DFT results

* monoclinic CaAuZn3 (C2/c), neutral gold vacancy (V(Au)), 30-atom cell, from the pure elements: r²SCAN formation energy 1.74 eV